Computed values

Crystal; Space group; Theory; Magnetic moment per atom [μB per atom]
ZrTi5V2Mn4C2; #119; r²SCAN; 0.32
Y2Ni2O5; Pna21; r2SCAN+U; 0.00
Na2Li2AgCl5; Immm; r²SCAN; 0.00
Ta6Mo12Ga5AlB24; Pmm2; r²SCAN; 0.00
Ca3Y2Sb4; #92; r²SCAN; 0.00
NiPd2F6; P42/mnm; r2SCAN+U; 0.00
Co3ZrO5; Pca21; r2SCAN+U; 0.00
WNF; P-62m; r²SCAN; 0.00